| Compound | Symmetry | Method | Remark | Bulk modulus K [GPa] |
|---|---|---|---|---|
| As2Cu2LiNaRb2 | Pm, no. 6 | PET-MAD-S 1.6 (machine-learned potential) | - | 23 |
| CoCuAl3 | R3m | SevenNet-l3i5 (machine-learned potential) | - | 103 |
| AgPdSc | Cmcm, no. 63 | SevenNet-0 (machine-learned potential) | - | 109 |
| GaIn4N5 | Imm2, no. 44 | PBEsol | - | 143 |
| CuAgB2Se4 | I-4 | PBEsol | - | 92 |
| CoRh | P4mm, no. 99 | PET-OMat-S (machine-learned potential) | - | 139 |
| CuGeTi | P63mc, no. 186 | PBEsol | - | 145 |
| Cr3Nb6V2Zr | Cmmm, no. 65 | PBEsol | - | 182 |
| MgBe7C4 | P-43m | PET-MAD-S 1.6 (machine-learned potential) | - | 169 |
| NbO4Ti | Pmma, no. 51 | PBEsol | doubtful | 121 |
| Sc3Te8Y | C2, no. 5 | PET-MAD-S 1.6 (machine-learned potential) | - | 44 |
| In3Te8Y3Zr | R-3m, no. 166 | SG4 | - | 28 |
| BaMg2O14Si4Sr3 | Cm, no. 8 | rigid-ion Morse (force field) | - | 71 |
| IrCo7 | R-3m | PBEsol | - | 242 |
| Al5CoCu2Rh2 | Amm2, no. 38 | MACE-MPA-0 (machine-learned potential) | - | 169 |
| Fe2Ir | C2/m, no. 12 | MACE-MPA-0 (machine-learned potential) | - | 179 |